According to r2SCAN, monoclinic Ag2Pt3Se8 in C2/m, #12 has a mean atoms-in-molecules (AIM) charge on Ag of 0.38 e, a mean atoms-in-molecules (AIM) charge on Pt of 0.18 e and a mean atoms-in-molecules (AIM) charge on Se of -0.16 e. At the r2SCAN level, orthorhombic VPd6Au5 in Cmmm, #65 shows a mean atoms-in-molecules (AIM) charge on V of 1.34 e, a mean atoms-in-molecules (AIM) charge on Pd of -0.07 e and a mean atoms-in-molecules (AIM) charge on Au of -0.19 e.